First-principles data

At the WC level, HfMoSi4C6 in Pmm2 (remark: doubtful: it includes the strain energy of another functional's geometry) shows a formation energy per atom of -0.02 eV atom⁻¹.
At the r2SCAN level, TaTiN2 in Pmc2_1 shows a formation energy per atom of -1.19 eV atom⁻¹.
According to LAK, ZrTaV2Ge2 in P4mm (remark: doubtful: it includes the strain energy of another functional's geometry) has a formation energy per atom of -0.54 eV atom⁻¹.
According to PET-MAD-S 1.6 (machine-learned potential), K2Al2Se3S in P1 has a formation energy per atom of -1.36 eV atom⁻¹.